We ran r²SCAN+rVV10 on monoclinic (P21/c) Hf0.5Zr0.5O2 with Sr on 9.38% of the cation sites and compensating vacancies on 4.69% of the O sites (stress-free, one quasi-random Zr15Hf14Sr3O61 cell) and found that its effective coordination number of O is 3.2 and its mean bond length of O is 2.133 Å.
When t-phase Hf0.5Zr0.5O2 (P42/nmc) with 6.25% Y (cation-site basis) and 1.56% compensating O vacancies (O-site basis) (ε_xx = ε_yy = -3% referred to the polar phase's (001) plane, this phase's own lowest-energy orientation, one SQS realization, Hf15Zr15Y2O63) is calculated with r²SCAN+rVV10, the effective coordination number of O is 3.4 and the mean bond length of O is 2.140 Å.
When Ti-doped antipolar orthorhombic Pbca Hf0.5Zr0.5O2 with 12.5% of the cation sites occupied by Ti (stress-free, Hf14Zr14Ti4O64 SQS supercell, one configuration) is calculated with r²SCAN+rVV10, the effective coordination number of O is 3.4 and the mean bond length of O is 2.119 Å.
We ran r²SCAN+rVV10 on tetragonal (P42/nmc) ZrO2 with Al on 3.12% of the cation sites, Gd on 3.12% of the cation sites and compensating vacancies on 1.56% of the O sites (stress-free, one quasi-random Zr30AlGdO63 cell) and found that its effective coordination number of O is 3.2 and its mean bond length of O is 2.138 Å.
We ran r²SCAN+rVV10 on Mg-substituted polar orthorhombic Hf0.5Zr0.5O2 with Mg on 3.12% of cation sites and 1.56% of the O sites vacant to compensate it (film orientation (001), 0% biaxial strain, Zr16Hf15MgO63 simulation cell, one quasi-random structure) and found that its effective coordination number of O is 3.4 and its mean bond length of O is 2.134 Å.
We ran r²SCAN+rVV10 on zinc- and oxygen-doped cubic rocksalt AlN (2.08% of cation sites and 2.08% of anion sites, respectively) (stress-free, Al47ZnN47O SQS supercell, one configuration) and found that its effective coordination number of O is 5.7 and its mean bond length of O is 2.061 Å.
When tetragonal P42/nmc ZrO2 with Lu and Nb substituting 3.12% and 3.12% of the cations, respectively (stress-free, Zr30LuNbO64 SQS supercell, one configuration) is calculated with r²SCAN+rVV10, the effective coordination number of O is 3.3 and the mean bond length of O is 2.149 Å.
When tetragonal (P42/nmc) Hf0.5Zr0.5O2 with Y on 6.25% of the cation sites and F on 3.12% of the anion sites (stress-free, one quasi-random Hf15Zr15Y2O62F2 cell) is calculated with r²SCAN+rVV10, the effective coordination number of O is 3.3, the mean bond length of O is 2.151 Å, the effective coordination number of F is 2.6 and the mean bond length of F is 2.187 Å.
We ran r²SCAN+rVV10 on polar orthorhombic (Pca21) Hf0.5Zr0.5O2 with Ca on 3.12% of the cation sites and compensating vacancies on 1.56% of the O sites (clamped to the polar phase's (111) plane at +3% biaxial strain, in its own lowest orientation, one quasi-random Zr16Hf15CaO63 cell) and found that its effective coordination number of O is 3.3 and its mean bond length of O is 2.149 Å.
We ran r²SCAN+rVV10 on orthorhombic antipolar Hf0.5Zr0.5O2 (space group No. 61, Pbca) containing boron on 12.5% of its cation sites and charge-balancing oxygen vacancies on 3.12% of its O sites (stress-free, Hf14Zr14B4O62 SQS supercell, one configuration) and found that its effective coordination number of O is 2.8 and its mean bond length of O is 1.977 Å.
We ran r²SCAN+rVV10 on tetragonal (P42/nmc) Hf0.5Zr0.5O2 with Si on 3.12% of the cation sites and uncompensated vacancies on 3.12% of the O sites (stress-free, one quasi-random Zr16Hf15SiO62 cell) and found that its effective coordination number of O is 3.2 and its mean bond length of O is 2.111 Å.
When monoclinic (P21/c) HfO2 with Y on 3.12% of the cation sites, Gd on 3.12% of the cation sites and compensating vacancies on 1.56% of the O sites (stress-free, one quasi-random Hf30YGdO63 cell) is calculated with r²SCAN+rVV10, the effective coordination number of O is 3.4 and the mean bond length of O is 2.131 Å.
When polar o-ZrO2 co-doped on the cation sublattice with La (6.25%) and Mo (3.12%) (stress-free, Zr29La2MoO64 SQS supercell, one configuration) is calculated with r²SCAN+rVV10, the effective coordination number of O is 3.2 and the mean bond length of O is 2.139 Å.
We ran r²SCAN+rVV10 on La-substituted polar orthorhombic Hf0.5Zr0.5O2 with La on 6.25% of cation sites and 1.56% of the O sites vacant to compensate it (film orientation (111), -2% biaxial strain, Hf15Zr15La2O63 simulation cell, one quasi-random structure) and found that its effective coordination number of O is 3.3 and its mean bond length of O is 2.127 Å.
We ran r²SCAN+rVV10 on ZnO (wurtzite), Li content 16.7% and B content 16.7% of cation sites (stress-free, Zn32Li8B8O48 SQS supercell, one configuration) and found that its effective coordination number of O is 2.5 and its mean bond length of O is 1.658 Å.
When tetragonal P42/nmc ZrO2 with Si and Ce substituting 6.25% and 6.25% of the cations, respectively (stress-free, Zr28Si2Ce2O64 SQS supercell, one configuration) is calculated with r²SCAN+rVV10 (remark: the tetragonal cell is distorted, and is tetragonal only on average), the effective coordination number of O is 3.0 and the mean bond length of O is 2.085 Å.